Computed values

[r²SCAN] Al1 Pt2 Sr2 Zn1 (Ibam): D(EF) with spin-orbit interaction = 0.42 per eV per atom
[r²SCAN] Ir1 Mn1 Pt6 (C2/m): D(EF) with spin-orbit interaction = 1.08 per eV per atom, cohesive energy Ec including the spin-orbit interaction = 5.24 eV/atom
[r²SCAN] LaY3Au2 (Pmc21): D(EF) with spin-orbit interaction = 0.87 per eV per atom
[r²SCAN] Ba1 Sn4 Zn1 (Cmcm): D(EF) with spin-orbit interaction = 0.39 per eV per atom
[r²SCAN] Pd1 Pt1 Sb2 (P-3m1): D(EF) with spin-orbit interaction = 0.47 per eV per atom
[r²SCAN] Ba1 Ga1 Pt2 Si1 (P4/nmm): D(EF) with spin-orbit interaction = 0.62 per eV per atom
[r²SCAN] Au1 Ba2 In3 Pt4 (P-4m2): D(EF) with spin-orbit interaction = 0.47 per eV per atom
[r²SCAN] Ni1 Sn2 (Cmce): D(EF) with spin-orbit interaction = 0.39 per eV per atom